Simulation summary

A Ni substitutional on Cu in Co3CuAl4 (P2/m, No. 10) (1-in-4 replacement) was studied in hybrid DFT (HSE06), where its substitution energy E_sub equals -0.67 eV. Lu substituting for Ba in BaLaSi2 (P21/m) (1 in 8) was studied in r²SCAN+SOC (remark: doubtful: it includes the strain energy of another functional's geometry), where its substitution energy E_sub equals 0.61 eV. An In substitutional on Si in La2Ni2GeSi (P4mm, No. 99) (1-in-4 replacement) was studied in r²SCAN-L (remark: doubtful: it includes the strain energy of another functional's geometry), where its substitution energy E_sub equals 0.75 eV. Within MS-B86bl, a Pb substitutional on Ga (site 2 of 3) in La2IrPt3Ga4 (C222, No. 21) (1-in-12 replacement) (remark: doubtful: it includes the strain energy of another functional's geometry) is found to have a substitution energy E_sub of 1.28 eV. Within DFT (PBEsol), an Ag substitutional on Rh in Y3RhSi3 (P-1, No. 2) (1-in-4 replacement) is found to have a substitution energy E_sub of 1.62 eV. Within PET-OMat-S+D3(BJ) (machine-learned potential), a Sb substitutional on S (site 1 of 3) in BeLa3LuS7 (P63, No. 173) (1-in-14 replacement) is found to have a substitution energy E_sub of 3.86 eV. Within DFT (PBEsol), an In substitutional on Ge (3-fold site) in Ca3Pt2Rh2Ge4 (C2/m, No. 12) (1-in-12 replacement) is found to have a substitution energy E_sub of 0.74 eV. Within DFT (r2SCAN), a Hf substitutional on La in LaPtGe3 (I4mm, No. 107) (1-in-5 replacement) is found to have a substitution energy E_sub of 3.59 eV. Within PET-MAD-S 1.6 (machine-learned potential), a Sn substitutional on Al (site 3 of 4) in Ga2Al4P5As (Cm, No. 8) (1-in-12 replacement) is found to have a substitution energy E_sub of 1.46 eV. A Sn substitutional on Bi in Pd3Bi2S2 (I213, No. 199) (1-in-8 replacement) was studied in hybrid DFT (HSE06), where its substitution energy E_sub equals -0.18 eV. Within MS0, Cl substituting for O (site 3 of 4) in Cu4In3GaO8 (P2/m) (1 in 16) (remark: doubtful: it includes the strain energy of another functional's geometry) is found to have a substitution energy E_sub of 3.39 eV. A Cl substitutional on S (site 4 of 4) in TaWV2S8 (P-6m2, No. 187) (1-in-24 replacement) was studied in MS0 (remark: doubtful: it includes the strain energy of another functional's geometry), where its substitution energy E_sub equals 1.35 eV.